Simulation summary

| Formula | Space group | System | Theory | Remark | net spin moment [Bohr magnetons per atom] |
|---|---|---|---|---|---|
| VSiSb | P4/nmm, no. 129 | (100) face, 7.0 Å thick layer | MVS | - | 0.33 |
| Ni5Si | Cmmm | (010) surface, 15.3 Å film | DFT (r2SCAN) | - | 0.30 |
| FePt<sub>5</sub> | P4/mmm, no. 123 | (110) face, 5.8 Å thick layer | DFT (r2SCAN) | - | 0.70 |
| BaMnCoP<sub>2</sub> | - | (100)-oriented slab, thickness t ≈ 8 Å | DFT-PBEsol | - | 0.41 |
| K<sub>2</sub>OsBr<sub>6</sub> | C2/m, no. 12 | (001) face, 17.8 Å thick layer | vdW-DF-C09 | - | 0.22 |
| RuNi<sub>5</sub> | Pmmn, no. 59 | - | r2SCAN+rVV10 | - | 0.94 |
| CrMnRuAs | F-43m | - | DFT-PBEsol | doubtful: a reported test of magnetic order or of stability may not show what is said of it | 0.50 |
| FeNi<sub>6</sub> | Immm, no. 71 | - | MS-PBEl | - | 1.01 |
| MnNi<sub>2</sub> | I4<sub>1</sub>/amd, no. 141 | (001) face, 5.4 Å thick layer | DFT-PBEsol | - | 1.51 |
| NiCu | P6<sub>3</sub>/mmc, no. 194 | (10-10) face, 4.3 Å thick layer | DFT (r2SCAN) | - | 0.28 |
| Hf<sub>2</sub>Co<sub>6</sub>B | Fm-3m, no. 225 | (111) face, 8.6 Å thick layer | DFT-PBEsol | - | 0.38 |
| CrIr | P4/mmm, no. 123 | (101) face, 6.4 Å thick layer | DFT-PBEsol | doubtful | 0.32 |
| Tl2MnCl2Br4 | I4/mmm | (101) surface, 17.1 Å film | DFT-PBEsol | - | 0.33 |
| PuOBr | P4/nmm, no. 129 | (100) face, 6.1 Å thick layer | DFT (r2SCAN) | - | 1.67 |
| Mn<sub>2</sub>ZnC | R3m, no. 160 | (11-20) face, 8.4 Å thick layer | hybrid DFT (HSE06) | - | 1.46 |
| CrSCl | Pmmn, no. 59 | two-dimensional structure, 1 monolayer | r2SCAN+rVV10 | - | 1.00 |